Calculated properties

Task: estimate the r2SCAN+rVV10 result for a surface Ti atom (bonded to 5 N, and to N of the adsorbate; 0.1 Å below the adsorbate-free surface's top heavy atom) beside intact adsorbed N2 on clean TiN(100) surface (coverage 0.86 per nm²).
Answer: minimum bond distance r_min(Ti–N) 2.10 Å, max. Ti-N bond distance 2.14 Å and interatomic distance of the Ti-N bond (substrate to adsorbate) 2.17 Å